reaction W((CH3)3CN)2(N(CH3)2)2* + O* → W(CH3C(CH2)(CH3)N)((CH3)3CN)(N(CH3)2)2* + OH* on W(110) by harmonic transition-state theory on rev-vdW-DF2 (remark: this method missed its lab check on barriers) -> base-10 logarithm of the per-site forward rate constant in s⁻¹ at 200 °C and unit coverages -1.7, base-10 logarithm of the per-site forward rate constant in s⁻¹ at 300 °C and unit coverages 0.8, base-10 logarithm of the per-site forward rate constant in s⁻¹ at 400 °C and unit coverages 2.5, log10 of the reverse rate constant in s⁻¹ at 300 °C, per site at unit coverages 6.0
the reaction SiH* → H* + Si* on Si-terminated PtSi(011) (axes b < a < c) by harmonic transition-state theory on RPBE//rev-vdW-DF2 -> decadic logarithm of the forward rate coefficient in s⁻¹ at 200 °C 8.8, decadic logarithm of the forward rate coefficient in s⁻¹ at 300 °C 9.6, decadic logarithm of the forward rate coefficient in s⁻¹ at 400 °C 10.1, log10 of the reverse rate constant in s⁻¹ at 300 °C, per site at unit coverages 5.5